Simulation summary

ReS2Se2W, sheet | PET-OMat-S (machine-learned potential) (remark: doubtful: the cell and its end members may not have kept one structure) | ΔE_mix vs. isostructural 2D WReS4 and 2D WReSe4: -6.319 meV/atom
WReSeS3, sheet | DFT (PBEsol) (remark: doubtful: the cell and its end members may not have kept one structure) | ΔE_mix vs. isostructural 2D WReS4 and 2D WReSe4: -9.873 meV/atom